Calculated properties

| compound | symmetry | case | theory | cell volume per atom [A^3/atom] |
|---|---|---|---|---|
| cubic intermetallic TiFeIrZn | F4̄3m | ferromagnetic alignment | PBEsol | 13 |
| L12 yttrium trialuminide | - | - | LDA | 18 |